Calculated properties

Formula, Symmetry, Method, Result
AgHg2PO4, Pbam, r2SCAN, mode-averaged longitudinal polar-optical phonon energy 38 meV; ε_∞ (polaron model input) 4.75; ε_static (polaron model input) 12.0
BaSbO3, "R-3, #148", r2SCAN+rVV10, mode-averaged longitudinal polar-optical phonon energy 56 meV; ε_static (polaron model input) 45.0
Rh6VO4(PO4)5, "Amm2, #38", r2SCAN, mode-averaged longitudinal polar-optical phonon energy 96 meV; ε_∞ (polaron model input) 5.27; ε_static (polaron model input) 8.1
Ba8InGaSb6O24, "I-4m2, #119", r2SCAN+rVV10, mode-averaged longitudinal polar-optical phonon energy 55 meV; ε_static (polaron model input) 30.8
Li6Zn13O16, "P-43n, #218", r2SCAN, mode-averaged longitudinal polar-optical phonon energy 68 meV; ε_∞ (polaron model input) 3.87; ε_static (polaron model input) 9.0